Simulation summary

monoclinic HfO2 in P21/c, vanadium (V, which isn't a vacancy) on Hf's site, net spin 1 μB at charge 0 and 2 μB at charge -1 by HISS → total mass-weighted distortion ΔQ (0/-1) 2.10 amu^½ Å, ΔR_max between charge states 0 and -1 0.14 Å